AlRbS2 (#15); G0W0 with the Bethe-Salpeter equation (from r²SCAN); calculated optical gap E_opt from G_0W_0 plus the Bethe-Salpeter equation: 5.08 eV; G0W0-BSE energy of the first direct exciton: 5.08 eV; calculated exciton binding energy included in the optical gap: 0.47 eV
Cs2TlAlH6 (Fm-3m); G0W0 with the Bethe-Salpeter equation (from r²SCAN) (remark: estimated for the indirect exciton, with the direct one at 3.22 eV); calculated optical gap E_opt from G_0W_0 plus the Bethe-Salpeter equation: 2.33 eV
vanadyl phosphate (#5); G0W0 with the Bethe-Salpeter equation (from r²SCAN) (remark: estimated for the indirect exciton, with the direct one at 2.80 eV); calculated optical gap E_opt from G_0W_0 plus the Bethe-Salpeter equation: 2.64 eV
Ba4O5H2 (#164); G0W0 with the Bethe-Salpeter equation (from r²SCAN); calculated optical gap E_opt from G_0W_0 plus the Bethe-Salpeter equation: 3.75 eV; G0W0-BSE energy of the first direct exciton: 3.75 eV; calculated exciton binding energy included in the optical gap: 0.61 eV
cesium magnesium phosphate (#14); G0W0 with the Bethe-Salpeter equation (from r²SCAN); calculated optical gap E_opt from G_0W_0 plus the Bethe-Salpeter equation: 7.14 eV; G0W0-BSE energy of the first direct exciton: 7.21 eV; calculated exciton binding energy included in the optical gap: 1.00 eV
beta-calcium tetraborate; G0W0 with the Bethe-Salpeter equation (from r²SCAN) (remark: estimated for the indirect exciton, with the direct one at 9.74 eV); calculated optical gap E_opt from G_0W_0 plus the Bethe-Salpeter equation: 9.36 eV
Ca3TeO6 (P21/c); G0W0 with the Bethe-Salpeter equation (from r²SCAN) (remark: estimated for the indirect exciton, with the direct one at 5.33 eV); calculated optical gap E_opt from G_0W_0 plus the Bethe-Salpeter equation: 5.02 eV
TiThO4 (#141); G0W0 with the Bethe-Salpeter equation (from r²SCAN) (remark: estimated for the indirect exciton, with the direct one at 5.48 eV); calculated optical gap E_opt from G_0W_0 plus the Bethe-Salpeter equation: 5.23 eV